With revPBE, we obtain for cubic ScAg2Al in Fm-3m, cubic a N(E) within ~0.2 eV of EF of 0.406 states/eV per atom and a mean Fermi speed of 5.991 10⁵ m/s.

Calculations on a sheet of LiBr (+0.8% biaxial strain in its plane) with HSE06@PBE yield an EA of 1.70 eV.

With PW91, we obtain for a sheet of MgGeI4 (on the lattice of CdGeI4) an EA of 3.44 eV.

Calculations on tetragonal Co2HfGa2 in I4/mmm, tetragonal (+2% strain along [001], no Poisson relaxation) with SevenNet-l3i5 (machine-learned potential) yield an elastic strain energy of 2.672 meV/atom and a σ_uniaxial (tensile > 0) of 2.881 GPa.

Calculations on hexagonal LaSbTe4 in P-6m2, hexagonal with DFT (LDA) yield a N(E) within ~0.2 eV of EF of 0.623 states/eV per atom.

With DFT-PBE, we obtain for orthorhombic Mg2Zn2TeSe3 in Fmm2, orthorhombic (ε_biax = -1.5% in the (001) plane) a maximum first-shell bond length around zinc of 2.644 Å and an out-of-plane strain ε⊥ for the (001) orientation of 1.781 %.

With r2SCAN+rVV10, we obtain for trigonal InAl2P3 in P3m1, trigonal a mean atomic volume of 18.1 A^3/atom.

With WC, we obtain for rhombohedral ordered RuGe0.25Si0.75 in R3, rhombohedral (ε_biax = -1.5% in the (0001) plane) (remark: doubtful: the gap is so narrow that the bands may be crossed or inverted) a theoretical Eg^dir of 0.224 eV.

With SevenNet-l3i5 (machine-learned potential), we obtain for rhombohedral Y3GaAl4O12 in R3, rhombohedral a c44 of 83.33 GPa, a Poisson's ratio (Voigt–Reuss–Hill average) of 0.271, an isotropic aggregate VP of 7.355 km s⁻¹, a shear sound speed (polycrystalline) of 4.123 km s⁻¹ and a Debye temperature from elastic constants of 627.2 K.

With PET-MAD-S 1.6+D3(BJ) (machine-learned potential), we obtain for trigonal InGaAlSb3 in P3m1, trigonal (under uniaxial strain of -1% in the [1-100] direction) a mean atomic volume of 30.4 A^3/atom.

With DFT-PBE, we obtain for tetragonal MnGaGe in P4/nmm, tetragonal (ε_biax = -1% in the (100) plane) a mean atomic volume of 15.1 A^3/atom.

With BLYP, we obtain for tetragonal CrTiHfN3 in I4mm, tetragonal a mean atomic volume of 10.7 A^3/atom.